Compound; Symmetry; System; Method; Remark; Result
aqueous conversion of [Hg(C3H2O4)2(H2O)]²⁻ (distorted seesaw, singlet, ligand bound by 3 carboxyl O) to [Hg(C3H2O4)2(H2O)2]²⁻ (trigonal bipyramidal, singlet, ligand bound by 3 carboxyl O); -; "balanced by liquid water; ligand, in any protonation state: malonate"; r2SCAN-D4/SMD//B3LYP-D4 with no outer waters; not checked against measurements; standard Gibbs energy change at 25 °C 10.4 kJ/mol
wurtzite Al0.75Sc0.25N with Mg on 8.33% of the cation sites and Ti on 8.33% of the cation sites; -; stress-free, one quasi-random Al28Sc12Ti4Mg4N48 cell, uniform polarization reversal through the layered hexagonal structure; r2SCAN+rVV10; "this method missed its lab check; real films switch at far lower fields"; "intrinsic coercive field from the path's steepest slope (forward) 9.5 MV/cm; intrinsic coercive field from the path's steepest slope (backward) 8.1 MV/cm"
fluorine-terminated bixbyite-type In2O3(111) with a F surface density of 3.4 nm⁻²; -; ligand transfer F* + HBr → Br* + HF, which hands Br to a top In atom (originally bonded to 3 O and 3 F), 1.78 nm² cell; r2SCAN+rVV10; not checked against measurements; "energy of the most strongly bound state found (relative to the separated reactants) -1.98 eV; reaction energy (from the most strongly bound state found to the separated products) 1.13 eV"
rutile TiO2; #136; Co(Ti), net spin 4 μB at charge -1 and 3 μB at charge -2; DD-r2SCAN; "the spin is unsure; depends on the cell's size; such values missed their lab check"; emission width at 0 K (electron capture at charge -1) 0.49 eV
Al(CH3)2Cl(ads) → Al(CH3)Cl(ads) + CH3(ads) on RuAl(100) (Al termination, F precoverage 13.0 nm⁻²); -; 1.07 nm² cell; r2SCAN+rVV10//rev-vdW-DF2; "the same calculation in rev-vdW-DF2 missed its lab check on clean surfaces' barriers; the surface itself rearranges; the layer rearranges into a higher form than its reference, and a lower one may exist; an adsorbed state may be short-lived; the barrier may be too high, as the path starts above the reactants' lowest state"; activation barrier from the adsorbed reactant 0.91 eV
β-Si3N4; P63/m; Ti on Si's site next to interstitial H, net spin 1 μB at charge 0 and 0 μB at charge -1, in a metastable form at charge -1; HISS; "a lower electronic state was found; such values missed their lab check"; emission width at 0 K (hole capture at charge -1) 0.59 eV
OH- and H-passivated Si(100)-2×1 (one of each per dimer, OH lining one side of the row and H the other); -; "O atom (in a molecule with no bond to the surface; bonded to H and C; donating an H bond to O) of intact adsorbed CF3COOH, coverage 0.85 per nm²"; HSE06 ΔSCF on r2SCAN+rVV10 geometries; "not checked against measurements; the surface is metastable, as it has a lower form; at best metastable, as a reacted form is lower; less sure, as electrons probably drifted into a level that the hole pulls down"; core-level O 1s binding-energy shift (relative to O bonded to H and C in gaseous CF3COOH) -2.72 eV
rhombohedral perovskite LaAlO3; -; Ca(La), in its lowest form at each charge; DD-r2SCAN; "rough, as the host's stress is far from linear; not checked against measurements"; "pressure coefficient of the transition level's height above the valence band (0/-1) -2 meV/GPa; pressure coefficient of the transition level's depth below the conduction band (0/-1) -6 meV/GPa"